When Zr4RuCu intermetallic in No. 123 is calculated with r2SCAN, the resistivity times mean free path, ρλ (along c) is 32.74 10⁻¹⁶ Ω m².
We ran PET-OMat-S (machine-learned potential) on TiNbV2N4 in P3m1 and found that its shear modulus (Hill average) is 72.82 GPa, its Young's modulus (Hill average) is 198.1 GPa, its elastic constant C11 is 322.9 GPa, its elastic constant C12 is 247.0 GPa, its elastic constant C13 is 120.8 GPa and its elastic constant C33 is 505.9 GPa.
When ScInGaN3 (scandium indium gallium nitride) in No. 156 (P = 12 GPa) is calculated with r2SCAN, the lattice constant a is 3.124 Å, the lattice constant c is 7.546 Å, the density is 7.069 g/cm³, the mean distance to the nearest neighbour is 2.177 Å, the shortest distance from Ga to its first shell of neighbours is 2.136 Å and the longest distance from Ga to its first shell of neighbours is 2.141 Å.
We ran AM05 on Y2AgSn intermetallic in No. 225 and found that its density of states within about 0.2 eV of the Fermi level is 0.977 states/eV per atom and its mean Fermi velocity is 2.334 10⁵ m/s.
We ran HSE06 on Sr2Cu2CdO2Se2 in No. 139 and found that its computed band gap is 1.19 eV.
When SrCuO6I in P312 (-0.75% uniaxial strain along [1-100]) is calculated with HSE06, the lowest optical phonon at the zone centre (negative if imaginary) is 120.7 cm⁻¹.
We ran HISS on Mo5Pt intermetallic in No. 65 (in the unit cell of V5Pt) and found that its computed band gap is 0.00 eV.
When La4Se3S in No. 221 (in the unit cell of Y4Se3S) is calculated with r2SCAN (remark: doubtful: the k-mesh, or the interpolation on it, may be too coarse), the density of states within about 0.2 eV of the Fermi level is 0.419 states/eV per atom.
When Li4Ag4Se3S in No. 8 is calculated with PBEsol, the formation energy is -0.64 eV/atom.
We ran PBEsol on Cs2CaH4 (cesium calcium hydride) in No. 139 and found that its lowest optical phonon at the zone centre (negative if imaginary) is 50.31 cm⁻¹, its mean electronic relative permittivity is 3.423, its long-wavelength refractive index (mean over directions) is 1.850 and its birefringence (extraordinary less ordinary index) is -0.019.
We ran HSE06 on ScGaAl2N4 in P3m1 (-1% uniaxial strain along [0001]) and found that its computed smallest direct gap is 4.407 eV.
We ran PBEsol on HfTiNbGa in P4mm and found that its density of states within about 0.2 eV of the Fermi level is 0.994 states/eV per atom, its mean Fermi velocity is 3.411 10⁵ m/s, its shear modulus (Hill average) is 47.43 GPa, its Young's modulus (Hill average) is 127.1 GPa, its elastic constant C11 is 173.1 GPa and its elastic constant C12 is 130.9 GPa.
We ran LDA on Ta3W2Ru intermetallic in No. 123 (remark: doubtful: it includes the strain energy of another functional's geometry) and found that its formation energy is -0.20 eV/atom.
When AlSb3Nb4O16 in No. 1 is calculated with r²SCAN+D3(BJ), the mean electronic relative permittivity is 4.820 and the long-wavelength refractive index (mean over directions) is 2.195.
When MgScCu4 intermetallic in No. 216 (ε = +2% along [111], all other strain components zero) is calculated with r2SCAN (remark: without LO-TO splitting), the highest zone-center phonon is 288 cm-1.
We ran r2SCAN on Hg4SSe3 in No. 8 and found that its formation energy is -0.25 eV/atom.
We ran PBEsol on Cd6PbTe7 (cadmium lead telluride) in No. 160 and found that its hole mass (harmonic mean over directions) is 0.300 m_e.
When LuZrTi4Co6 in I4/mmm is calculated with PBEsol, the density of states within about 0.4 eV of the Fermi level is 0.927 states/eV per atom and the largest spin moment on one atom is 0.234 μB.
We ran G0W0+BSE on MgCdS2 (magnesium cadmium sulfide) in No. 160 (uniaxially strained by -0.5% along [0001]) and found that its refractive index at 589 nm with excitons is 2.323.
We ran HSE06 on Ir2Pt intermetallic in No. 139 and found that its computed band gap is 0.00 eV.
We ran TASK on Cd3HgS2Se2 in R3m and found that its computed band gap is 1.26 eV.
As measured, unstrained BP (adamantine, F-43m) has a band gap of 2.0 eV (300 K). We ran SCAN0 on zinc-blende BP in No. 216 (ε = -2.4% along [001], all other strain components zero) and found that its computed band gap is 2.40 eV.
We ran GFN1-xTB (tight binding) on Pd7Cd intermetallic in No. 225 (uniaxially strained by -2.4% along [110]) (remark: without LO-TO splitting) and found that its highest zone-center phonon is 193 cm-1.
We ran PBEsol on Nb2RuN (niobium ruthenium nitride) in No. 187 and found that its density of states within about 0.2 eV of the Fermi level is 0.959 states/eV per atom, its mean Fermi velocity is 2.873 10⁵ m/s, its Drude plasma energy (mean over directions) is 4.712 eV, its Drude plasma energy (in the basal plane) is 5.264 eV, its Drude plasma energy (along c) is 3.345 eV and its resistivity times mean free path, ρλ (mean over directions) is 7.525 10⁻¹⁶ Ω m².
Experiment gives Ga2O3 (C2/m) a band gap of 4.9 eV (direct). When Ga2O3 in Pbcn is calculated with r2SCAN, the computed band gap is 3.25 eV.
When CaGeBr4 in No. 12 is calculated with vdW-DF2, the lowest optical phonon at the zone centre (negative if imaginary) is -45.30 cm⁻¹.
When Ti2NbGa intermetallic in No. 225 is calculated with PBEsol, the bulk modulus is 145 GPa.
We ran r²SCAN+D3(BJ) on Ti3S2Se4 in No. 156 (in the unit cell of Zr3S2Se4) and found that its lowest optical phonon at the zone centre (negative if imaginary) is 15.01 cm⁻¹.
We ran RS-DDH on ZnGeO3 ilmenite (+3% biaxial (11-20) strain at constant perpendicular cell length) and found that its computed smallest direct gap is 4.675 eV.
When MgCdSn2P2As2 in No. 1 (uniaxially strained by +3% along [100]) is calculated with PET-OMat-S (machine-learned potential) (remark: without LO-TO splitting), the highest zone-center phonon is 330 cm-1.
When Al4N3As in R-3m is calculated with PBEsol, the lowest optical phonon at the zone centre (negative if imaginary) is -114.0 cm⁻¹.
When MgHgTe2 (magnesium mercury telluride) in No. 115 is calculated with r2SCAN, the density is 5.758 g/cm³, the mean distance to the nearest neighbour is 2.810 Å, the mean distance from Hg to its 4 nearest neighbours is 2.849 Å and the mean distance from Mg to its 4 nearest neighbours is 2.797 Å.